| formula | case | functional | pre-kick mean Al-O bond length to the surface [angstrom] | pre-kick Al-F surface-attachment bond length [angstrom] | Al-F bond distance internal to the group, pre-kick [angstrom] | Q_Bader(group) before recoil [e] | q(Al) of the kicked atom (Bader partitioning, before recoil) [e] | average net atomic charge (Bader) per F atom bonded to it before the recoil is applied [e] |
|---|---|---|---|---|---|---|---|---|
| F-modified α-Al2O3(0001) (O → 2 F, 0.7 nm⁻², from the bare surface) | recoil ejection of AlF from the surface, collective outward-normal kick to AlF, 2 Al-O and 1 Al-F surface bonds, Al 1.63 Å below the highest atom, 1.37 nm² cell, 0 K | r2SCAN | 1.72 | 1.85 | 1.65 | 1.64 | 2.49 | -0.91 |